Computed values

| Compound | Symmetry | Method | Result |
|---|---|---|---|
| Ga2Ti6As | No. 189 | r2SCAN meta-GGA | unscreened plasma energy of free electrons 2.92 eV; least unscreened plasma energy over polarisations 1.69 eV; lowest plasmon 17.87 eV; plasmonic quality −ε1/ε2 at 633 nm 0.05; sunlight absorbed by an opaque piece 46 %; daylight through a 10 nm film 31 % |
| ZnRu3Y2 | No. 166 | r2SCAN meta-GGA | unscreened plasma energy of free electrons 4.26 eV; least unscreened plasma energy over polarisations 3.95 eV; lowest plasmon 14.59 eV; plasmonic quality −ε1/ε2 at 633 nm 0.32; sunlight absorbed by an opaque piece 36 %; daylight through a 10 nm film 20 % |
| La2Au4GaGe3 | P-4m2 | r2SCAN meta-GGA | unscreened plasma energy of free electrons 4.67 eV; least unscreened plasma energy over polarisations 3.79 eV; lowest plasmon 13.02 eV; sunlight absorbed by an opaque piece 42 %; daylight through a 10 nm film 23 %; width of hyperbolic range 0.00 eV |
| La3NiAl4 | Pmmn | r2SCAN meta-GGA | unscreened plasma energy of free electrons 2.50 eV; least unscreened plasma energy over polarisations 2.21 eV; lowest plasmon 12.37 eV; plasmonic quality −ε1/ε2 at 633 nm 0.06; sunlight absorbed by an opaque piece 42 %; daylight through a 10 nm film 22 % |
| Zn7PdCa2 | No. 115 | r2SCAN meta-GGA | unscreened plasma energy of free electrons 5.87 eV; least unscreened plasma energy over polarisations 4.02 eV; lowest plasmon 10.82 eV; plasmonic quality −ε1/ε2 at 633 nm 2.1; sunlight absorbed by an opaque piece 20 %; daylight through a 10 nm film 39 % |
| Mo4VNb | No. 123 | r2SCAN meta-GGA | unscreened plasma energy of free electrons 6.94 eV; least unscreened plasma energy over polarisations 6.27 eV; lowest plasmon 11.17 eV; sunlight absorbed by an opaque piece 34 %; daylight through a 10 nm film 14 %; width of hyperbolic range 0.00 eV |
| ZnAg4Pd5 | No. 123 | r2SCAN meta-GGA | unscreened plasma energy of free electrons 6.60 eV; least unscreened plasma energy over polarisations 6.26 eV; plasmonic quality −ε1/ε2 at 633 nm 0.39; sunlight absorbed by an opaque piece 35 %; daylight through a 10 nm film 31 %; width of hyperbolic range 0.00 eV |
| PdAsSe3 | No. 11 | r²SCAN+rVV10 | unscreened plasma energy of free electrons 3.12 eV; least unscreened plasma energy over polarisations 2.57 eV; lowest plasmon 19.37 eV; sunlight absorbed by an opaque piece 45 %; daylight through a 10 nm film 19 %; width of hyperbolic range 0.00 eV |